Computed values

With r2SCAN, we obtain for an As vacancy with added 2 H near the interface of Al2O3 on As-terminated GaAs(001) (0.7 Å into the GaAs from interface 1, the upper As-terminated (001) face of GaAs against Al2O3) (remark: one site in one model; the defect moves or rebonds away from this site; includes a wider rearrangement of the stack; not checked against measurements) a binding energy (positive if bound) relative to 2 separate atoms of interstitial H 7.3 Å into the GaAs (Fermi level at the VBM of GaAs) of 3.13 eV.